Si(001)-(2×1) with SB steps having rebonded edges and H passivation away from the reaction site, reaction Ga(C2H5)3(g) → Ga(C2H5)2* + C2H5* (dissociative adsorption) at two neighbouring rebonded atoms at a step's foot (bare Si and bare Si), 4.73 nm² cell | HSE06-D3(BJ)//r2SCAN+rVV10 (remark: not checked against measurements) | adsorption energy before reaction (negative if bound): -1.18 eV | reaction energy (from the separated reactants to the product): -3.49 eV
SiO₂(101) surface (α-cristobalite) bearing 4.9 OH/nm² as single silanols, reaction O-H* + HfI4 → O-HfI3* + HI (first ligand exchange), 1.63 nm² cell | RPBE//r2SCAN+rVV10 (remark: not checked against measurements) | adsorption energy before reaction (negative if bound): 0.18 eV | reaction energy (from the separated reactants to the separated products): 0.02 eV | reaction energy (from the separated reactants to the separated products, at the best site found): 0.19 eV | reaction energy (from the separated reactants to the adsorbed products, before desorption): 0.11 eV | desorption energy of the gaseous product: -0.09 eV